Calculated properties

Np₂AgI₈ [C2/m] was studied in r²SCAN+rVV10, where its Ag–I nearest-neighbor distance equals 2.86 Å and its Np–I nearest-neighbor distance equals 3.13 Å. Within DFT-r2SCAN, IrMnY [Imma] is found to have a single-crystal elastic constant C11 of 173 GPa, a single-crystal elastic constant C12 of 66.5 GPa, a single-crystal elastic constant C13 of 119 GPa, a single-crystal elastic constant C22 of 253 GPa, a single-crystal elastic constant C23 of 77.9 GPa and a single-crystal elastic constant C33 of 205 GPa. Within DFT-r2SCAN, Zn₃Mg₂ [Cmce] is found to have a reflectivity for light of wavelength 450 nm of 77 %, a reflectivity for light of wavelength 550 nm of 79 %, a reflectivity for light of wavelength 633 nm of 78 % and a reflectivity for light of wavelength 650 nm of 77 %. Ga₂Pd₉Zr [P4/mmm] was studied in DFT-r2SCAN, where its unscreened Drude plasma energy equals 3.41 eV, its minimum unscreened plasma energy over polarizations equals 2.93 eV, its solar absorptance of an opaque sample equals 40 %, its visible light transmittance of a 10 nm film equals 12 %, its spectral width of the hyperbolic regime equals 0.00 eV and its avg. Im ε_inter for λ from 800 to 2500 nm equals 35.